DFT results

Compound	Symmetry	Theory	Remark	Energy of formation [eV per atom]
ScIn3C3	P-6m2	r²SCAN	-	0.9
BaCaMn2O6	P-6m2, hexagonal	LDA	doubtful: it includes the strain energy of another functional's geometry	-2.6
Ge2Ir3Ni2Si3	Cmmm, orthorhombic	PBE+D3(BJ)	-	-0.3
CaHf2O6Pb	P4/mmm, tetragonal	PBE	doubtful: it includes the strain energy of another functional's geometry	-2.9